Computed values

At the HSE06 ΔSCF on r2SCAN+rVV10 geometries level, a surface Zn atom (bonded to 3 O, and to Cl of the adsorbate; 1.3 Å below the adsorbate-free surface's top heavy atom) beside reacted SiHCl3 (split into Cl2HSi (on O) and Cl (on Zn)) on hydroxylated wurtzite ZnO(0001), with 5.6 bridging OH per nm² (coverage 0.92 per nm²) (remark: its lab check passed, but had no case like this; the slab has an unscreened polarization field; the slab's own field lowers the top's lines by roughly 0.2 eV against the substrate's; other products may be lower) shows a core-level Zn 2p3/2 binding-energy shift (relative to the substrate's own line) of 0.08 eV.